Simulation summary

crystal, case, functional, valence band maximum below the vacuum level [eV], measured
zinc-blende HgSe, "(110) surface plane, slab thickness = 8.7 Å", LDA, 5.43, HgSe (F-43m): ionisation energy = 5.8 eV (photoelectric threshold)